1. CuPtF6 (P-1): r2SCAN+U crystal density 6.40 g/cm^3, decomposition energy (negative if stable) -64 meV/atom
2. ZnInPSe (#160): r2SCAN crystal density 4.93 g/cm^3, decomposition energy (negative if stable) 19 meV/atom, cohesive energy 3.04 eV atom⁻¹
3. HoO(NO3) (#39): rev-vdW-DF2 crystal density 5.46 g/cm^3, decomposition energy (negative if stable) 28 meV/atom
4. SmYCo4 (#216): r2SCAN crystal density 8.41 g/cm^3, decomposition energy (negative if stable) 74 meV/atom, density of states at the Fermi level 1.04 per eV per atom
5. CeOs2Si2 (#139): PBEsol crystal density 11.46 g/cm^3, decomposition energy (negative if stable) -54 meV/atom, density of states at the Fermi level 0.99 per eV per atom
6. GeAsSe (Pnna): r2SCAN+rVV10 crystal density 4.88 g/cm^3, decomposition energy (negative if stable) -23 meV/atom, cohesive energy 3.48 eV atom⁻¹ [experiment: density = 5.03 g/cm³ (X-ray density, X-ray diffraction)]
7. CsMgNbO4 (#216): r2SCAN crystal density 3.20 g/cm^3, decomposition energy (negative if stable) 52 meV/atom, cohesive energy 5.63 eV atom⁻¹
8. RbNaCrO4 (#159): r2SCAN crystal density 2.88 g/cm^3, decomposition energy (negative if stable) 34 meV/atom, cohesive energy 4.46 eV atom⁻¹
9. Tl2WO4 (#5): r2SCAN+rVV10 crystal density 8.26 g/cm^3, decomposition energy (negative if stable) -8 meV/atom, cohesive energy 5.24 eV atom⁻¹ [experiment: Tl2WO4 (hexagonal): density = 7.854 g/cm³]
10. chalcopyrite AgAlTe2: r2SCAN+rVV10 crystal density 5.35 g/cm^3, decomposition energy (negative if stable) -35 meV/atom, cohesive energy 3.36 eV atom⁻¹
11. Zr2Se3S3 (#6): r2SCAN+rVV10 crystal density 4.78 g/cm^3, decomposition energy (negative if stable) 4 meV/atom, cohesive energy 5.02 eV atom⁻¹
12. CaCd2Sb2 (#164): r2SCAN crystal density 5.84 g/cm^3, decomposition energy (negative if stable) -61 meV/atom, cohesive energy 2.45 eV atom⁻¹